According to r²SCAN, the (010) surface of Y2ZnSn (P21/m) (4.2 Å film) has a surface energy of 1.18 J/m2.
According to r2SCAN+rVV10, a (100) slab of stannite-type Cu2HgGeTe4 (t_film = 15.3 Å) has a surface energy of 0.63 J/m2.